Calculated properties

H interstitial near the o-HfO₂(100)/a-Al₂O₃ interface, depth of 3.5 Å in amorphous Al₂O₃ from interface 1, 1 O neighbor(s) in charge state +1, 2 Al neighbor(s) in charge state -1 by r2SCAN (remark: one site in one model; a metastable level in HSE06; its depth differs with its charge; the same calculation in HSE06 missed its lab check) => trap energy above the o-HfO₂ valence band maximum, +1/0 transition 4.82 eV